First-principles data

* PdMoHf2 (Fm-3m), neutral point defect V_Pd, 32-atom host supercell, chemical potentials taken from the elemental phases: vdW-DF2 (remark: doubtful: it includes the strain energy of another functional's geometry) defect formation energy 2.24 eV
* Mg2CdZn5O8 (P3m1), neutral Zn vacancy (site 2 of 5), 64-atom cell: DFT (LDA) (remark: doubtful: the moment doesn't fit the electron count, so bands are partly filled on this k-mesh) net spin moment of the cell 1.659 μB, largest spin moment on one atom 0.333 μB
* AgZn8Se9 (P1), closely spaced dopants: DFT-HSE06 (remark: doubtful: it includes the strain energy of another functional's geometry) interaction energy of the pair (negative for attraction) -0.289 eV
* Al2Ga2InP5 (Cm), (010)-oriented surface, 7.8 Å thin film: DFT-r2SCAN calculated band gap 1.67 eV
* Mg4SeTe3 (R3m), Br substituting for Se, 1 in 4: MACE-MPA-0 (machine-learned potential) substitution energy 0.50 eV
* B8 barium oxide, (10-10)-oriented surface, 16.2 Å thin film: DFT-r2SCAN electron affinity 0.53 eV; vs measured: BaO (Fm-3m): electron affinity 1 eV
* Ga2Se3S2 (Cm): DFT-HSE06 (remark: doubtful: the cell and its end members may not have kept one structure) energy of mixing from Ga2Se5 and Ga2S5 in the I4/m structure -40.48 meV/atom
* BiPd5Se2 (I4/mmm), nanosheet, 2-layer: r2SCAN+D3(BJ) cleavage energy 0.70 J/m2
* Cr2MnZnF8 (C2/m), (100) surface, 10.2 Å film: vdW-DF2 (remark: not the ground state) largest spin moment on one atom 4.541 μB
* CuCN2 (copper carbodiimide) (Cmcm), (100)-oriented surface, 7.4 Å thin film: DFT-r2SCAN surface energy 0.80 J/m2
* Ni2Co, thin (001)-oriented layer, approximately 12 Å thick, {111} in cubic notation, with copper replacing the outermost nickel: DFT-HSE06 work function 4.59 eV
* Mn2Sc2CSi2 (I4/mmm): r2SCAN+rVV10 (remark: doubtful: it includes the strain energy of another functional's geometry) energy of formation -0.58 eV/atom